Simulation summary

crystal	symmetry	system	method	remark	result
PdHgIn4	P4/mmm	-	r2SCAN meta-GGA	-	single-crystal elastic constant C33 69.49 GPa; single-crystal elastic constant C44 25.32 GPa; Poisson's ratio from the Hill-averaged bulk and shear moduli 0.340; longitudinal sound velocity v_l (polycrystalline) 3.129 km/s; polycrystalline transverse sound velocity 1.542 km/s; Debye temperature from elastic constants 178.0 K
InGaAl8As4P6	Pm	-	r2SCAN50	-	calculated E_g 4.2 eV
MnPb3O8	R-3m	-	BEEF-vdW	doubtful: it relaxed to a cell whose proportions differ from the given one's by over 8%	magnetization M 0.2 μB per atom
In2AlTeSe2	Cm	-2% biaxial strain in the (001) plane	HSE06+D3	-	longest In bond length in the first coordination shell 2.791 Å; lattice strain Δd/d_0 of the (001) planes 1.338 %
Mn2IrRu2PtAl2	P-4m2	-	DFT (PBEsol)	without LO-TO splitting	top zone-centre optical mode 363 cm-1
BaSiH6	Fm-3m	-	r2SCAN meta-GGA	-	average electron effective mass 0.43 m_0
Al5P4Sb	R3m	+1.5% uniaxial deformation along [0001]	HSE03	-	calculated E_g 0.3 eV
InB6Sb7	R3	-	SevenNet-0+D3(BJ) (machine-learned potential)	-	enthalpy of formation 0.4 eV atom⁻¹
BaLuCuS2Se	Cmcm	-	PET-OMat-S (machine-learned potential)	-	wavenumber of the lowest-lying optical phonon at the Brillouin zone centre (negative if imaginary) 37.20 cm-1
In3GaN4	I-42m	-	r2SCAN meta-GGA	-	VRH shear modulus G 65.79 GPa; E_VRH 172.3 GPa; single-crystal elastic constant C11 199.7 GPa; single-crystal elastic constant C12 125.7 GPa; single-crystal elastic constant C13 127.4 GPa
C4H5N3O2	P1	under 4 GPa	MN12-SX	-	calculated min. direct gap 3.114 eV; harmonic average of the effective mass of holes over crystal directions 1.494 m_0
PSF3	Pmn2_1	-	SevenNet-0+D3(BJ) (machine-learned potential)	doubtful: it relaxed to a cell whose proportions differ from the given one's by over 8%; without LO-TO splitting	top zone-centre optical mode 891 cm-1
TiVIr6	P-6m2	-	HSE06 hybrid DFT	-	calculated E_g 0.0 eV
TaWCo3Al3	Pmm2	-	DFT (PBEsol)	-	magnetization M 0.1 μB per atom
SrCaIrGaO6	Cm	-2% uniaxial deformation along [001]	SevenNet-l3i5 (machine-learned potential)	-	energy relative to the unstrained structure 2.799 meV atom⁻¹; uniaxial stress σ (positive in tension) -3.678 GPa
Na2CdGeS4	Pmn21	-	DFT (PBEsol)	-	median energy of optical transitions 6.032 eV
ZnLa5S8	I-4	-	DFT-LDA	-	electronic density of states near the Fermi level (within about 0.4 eV) 0.236 states/eV per atom
NiSiP2	P-4m2	+0.5% (001) biaxial strain	MACE-MPA-0 (machine-learned potential)	-	energy relative to the unstrained structure 0.131 meV atom⁻¹; direction-averaged in-plane stress σ_ip (positive for tension) 0.259 GPa
Ag5SbO4S	P4/nmm	-	DFT (PBEsol)	doubtful: two programs disagree under PBEsol	enthalpy of formation -0.4 eV atom⁻¹
C26H10N4	P-1	-	SCC-DFTB+LJ (tight binding)	-	calculated E_g 1.1 eV
NbMoAl6	Cmmm	-	DFT-LDA	-	electronic density of states near the Fermi level (within about 0.4 eV) 0.361 states/eV per atom
Co7NiGe4	C2/m	-	HSE06 hybrid DFT	doubtful: the cell isn't fully relaxed	calculated E_g 0.0 eV
Cd2Hf3O8	C2/m	-	r2SCAN meta-GGA	-	calculated E_g 3.7 eV
C3H9IPb	P2_1/m	-	rVV10	-	volume per atom 13 Å3/atom
TiPt2S3Se3	P3m1	+1.6% equibiaxial strain in (0001), other strain components zero	DFT-LDA	-	calculated min. direct gap 0.249 eV
SrCaO2	P-3m1	-	r2SCAN meta-GGA	-	enthalpy of formation -3.0 eV atom⁻¹
YAg2Ga2	I4/mmm	-	DFT (PBEsol)	-	single-crystal elastic constant C33 134.3 GPa; single-crystal elastic constant C44 38.27 GPa; Poisson's ratio from the Hill-averaged bulk and shear moduli 0.361; longitudinal sound velocity v_l (polycrystalline) 4.152 km/s; polycrystalline transverse sound velocity 1.935 km/s; Debye temperature from elastic constants 243.0 K
Ce2CoIr3B4C2	C222	-	r2SCAN meta-GGA	doubtful: the average over energy may be far from the value at the Fermi level itself, and can even change the other way	electronic density of states near the Fermi level (within about 0.4 eV) 0.880 states/eV per atom
X2-Sc2SiO5	C2/c	-0.75% biaxial strain in the (001) plane	rigid-ion Morse (force field)	-	volume per atom 12 Å3/atom
2H-WTe2	P63/mmc	-0.75% uniaxial strain along [11-20]	MN12-SX	-	calculated min. direct gap 1.386 eV; median energy of optical transitions 4.055 eV
Co2AgRu4	Imm2	-	DFT (PBEsol)	doubtful	magnetization M 0.2 μB per atom
TiZnPb2	P4/mmm	-	HSE06 hybrid DFT	-	volume per atom 22 Å3/atom